Calculated properties

| compound | space group | functional | remark | energy of formation [eV/atom] |
|---|---|---|---|---|
| W$_{2}$MoSi | #131 | DFT-HSE06 | doubtful: it includes the strain energy of another functional's geometry | -0.14 |